crystal; space group; case; theory; remark; result
MnP-type platinum monogermanide; Pnma; -; PBEsol; -; electronic DOS in a window of about ±0.4 eV centered on the Fermi energy 0.267 states/eV per atom
tetragonal hafnium(IV) oxide; -; (100) slab, film thickness 3.6 Å; PBEsol; -; "mean distance to the closest neighbouring atom 1.969 Å; distance between the top and bottom atomic planes of the slab 1.869 Å; shortest interatomic distance 1.969 Å"
2H-TaS2; P63/mmc; neutral N interstitial, 24-atom cell, S-rich; PET-OMAD-S (machine-learned potential); doubtful: it includes the strain energy of another functional's geometry; E_f 1.49 eV
barium calcium tin oxide (BaCaSn2O6); Fm-3m; -; vdW-DF2; -; θD from elastic constants 497.8 K